r²SCAN gives trigonal Be7HgS5Se3 (space group P3m1) a reciprocal of the direction-averaged inverse hole effective mass of 0.745 m_0.

PBEsol predicts that orthorhombic AlGa4P4As (space group Imm2) has a reciprocal of the direction-averaged inverse hole effective mass of 0.222 m_0, a polycrystalline shear modulus in the Voigt-Reuss-Hill approximation of 49.37 GPa, a polycrystalline Young's modulus (Hill) of 123.4 GPa, a Poisson's ratio (Voigt–Reuss–Hill average) of 0.250 and a HV (empirical estimate) of 7.454 GPa.

rVV10 predicts that monoclinic VNb3S10 (space group Pm) (remark: doubtful: the gap is so narrow that the bands may be inverted) has a reciprocal of the direction-averaged inverse hole effective mass of 0.339 m_0.

optB86b-vdW gives monoclinic TaMg2N3 (space group C2/m) a reciprocal of the direction-averaged inverse hole effective mass of 0.513 m_0.